First-principles data

KTaO3/K0.5Na0.5TaO3 on PbTiO3(001) | a dielectric-dependent hybrid + SOC | hole barrier from the first layer into the second: -0.011 eV | calculated first layer's gap: 3.826 eV | calculated second layer's gap: 3.955 eV
β-AlGaO3/β-Ga1.25Al0.75O3 (substrate: β-Al1.25Ga0.75O3(010)) | a dielectric-dependent hybrid + SOC (remark: this method failed a lab check: barrier for holes) | hole barrier from the first layer into the second: -0.025 eV
CaSn0.5Zr0.5O3/SrZrO3 (substrate: KTaO3(001)) | a dielectric-dependent hybrid + SOC | hole barrier from the first layer into the second: -0.162 eV | calculated first layer's gap: 6.653 eV | calculated second layer's gap: 5.897 eV
MgS/GaP0.3125As0.6875 (substrate: GaP0.3125As0.6875(110)) | HSE06 + SOC | hole barrier from the first layer into the second: -2.540 eV | calculated first layer's gap: 4.548 eV | calculated second layer's gap: 1.717 eV
β-Ga1.75Al0.25O3/β-Ga1.75In0.25O3 (substrate: β-Ga2O3(−201)) | a dielectric-dependent hybrid + SOC (remark: this method failed a lab check: barrier for holes) | hole barrier from the first layer into the second: -0.167 eV
La0.5Y0.5AlO3/BiAlO3 on BiAlO3(001) | a dielectric-dependent hybrid + SOC | hole barrier from the first layer into the second: -1.265 eV | calculated first layer's gap: 6.631 eV | calculated second layer's gap: 2.973 eV
LaAl0.25Sc0.75O3/K0.5Ag0.5TaO3 on LaAl0.25Sc0.75O3(001) | a dielectric-dependent hybrid + SOC | hole barrier from the first layer into the second: -0.255 eV | calculated first layer's gap: 6.285 eV | calculated second layer's gap: 3.577 eV
AlN/GaN (substrate: GaN(0001)) | HSE06 + SOC (remark: this method failed a lab check: barrier for holes) | hole barrier from the first layer into the second: -0.487 eV [lab value: the interface of GaN with AlN: valence band offset = 0.8 eV (in size, along [0001])]
PbHfO3/LaYO3 on LaIn0.75Y0.25O3(001) | a dielectric-dependent hybrid + SOC | hole barrier from the first layer into the second: 0.723 eV | calculated first layer's gap: 3.096 eV | calculated second layer's gap: 6.886 eV
Sr0.5Ca0.5Zr0.25Sn0.75O3/SrSnO3 (substrate: SrSnO3(001)) | a dielectric-dependent hybrid + SOC | hole barrier from the first layer into the second: -0.015 eV | calculated first layer's gap: 5.387 eV | calculated second layer's gap: 4.281 eV
β-Ga1.25Al0.75O3/β-Al1.25In0.5Ga0.25O3 (substrate: β-Al1.25In0.5Ga0.25O3(001)) | a dielectric-dependent hybrid + SOC (remark: this method failed a lab check: barrier for holes) | hole barrier from the first layer into the second: 0.088 eV
ZnTe0.9375Se0.0625/GaSb (substrate: GaSb(110)) | HSE06 + SOC | hole barrier from the first layer into the second: -0.798 eV | calculated first layer's gap: 1.829 eV | calculated second layer's gap: 0.593 eV
GaSb/CdSe0.9375S0.0625 (substrate: GaSb(110)) | HSE06 + SOC | hole barrier from the first layer into the second: 1.503 eV | calculated first layer's gap: 0.593 eV | calculated second layer's gap: 1.408 eV
Ge/Al0.6875In0.3125P (substrate: Ge(110)) | HSE06 + SOC | hole barrier from the first layer into the second: 1.426 eV | calculated first layer's gap: 0.716 eV | calculated second layer's gap: 2.173 eV
Al0.75In0.25As/Ge (substrate: Al0.75In0.25As(110)) | HSE06 + SOC | hole barrier from the first layer into the second: -1.120 eV | calculated first layer's gap: 1.938 eV | calculated second layer's gap: 0.291 eV
β-Al0.75In0.5Ga0.75O3/β-Ga1.75Al0.25O3 (substrate: β-Ga1.75Al0.25O3(001)) | a dielectric-dependent hybrid + SOC (remark: this method failed a lab check: barrier for holes) | hole barrier from the first layer into the second: 0.141 eV
Ge0.90625Si0.09375/GaAs0.125P0.625Sb0.25 (substrate: Ge0.90625Si0.09375(110)) | HSE06 + SOC | hole barrier from the first layer into the second: 0.434 eV | calculated first layer's gap: 0.811 eV | calculated second layer's gap: 1.556 eV
β-Ga1.75Al0.25O3/β-In0.5Al1.5O3 (substrate: β-AlGaO3(001)) | a dielectric-dependent hybrid + SOC (remark: this method failed a lab check: barrier for holes) | hole barrier from the first layer into the second: 0.181 eV
In0.1875Al0.8125As/Ge0.875Sn0.125 on Ge(110) | HSE06 + SOC | hole barrier from the first layer into the second: -1.239 eV | calculated first layer's gap: 1.777 eV | calculated second layer's gap: 0.266 eV
β-Ga1.5Al0.5O3/β-AlGaO3 (substrate: β-AlGaO3(010)) | a dielectric-dependent hybrid + SOC (remark: this method failed a lab check: barrier for holes) | hole barrier from the first layer into the second: 0.087 eV
LaY0.5Al0.5O3/PbHfO3 (substrate: PbHfO3(001)) | a dielectric-dependent hybrid + SOC | hole barrier from the first layer into the second: -0.903 eV | calculated first layer's gap: 6.542 eV | calculated second layer's gap: 3.484 eV
Ge/Hg0.5Zn0.5S0.875Se0.125 (substrate: GaAs(110)) | HSE06 + SOC | hole barrier from the first layer into the second: 1.281 eV | calculated first layer's gap: 0.711 eV | calculated second layer's gap: 1.469 eV
LaY0.25Al0.75O3/SrSnO3 (substrate: LaGa0.5In0.5O3(001)) | a dielectric-dependent hybrid + SOC | hole barrier from the first layer into the second: 0.689 eV | calculated first layer's gap: 6.346 eV | calculated second layer's gap: 4.434 eV
La0.5Y0.5Sc0.5In0.5O3/SrHfO3 (substrate: SrHfO3(001)) | a dielectric-dependent hybrid + SOC | hole barrier from the first layer into the second: 0.492 eV | calculated first layer's gap: 6.233 eV | calculated second layer's gap: 6.437 eV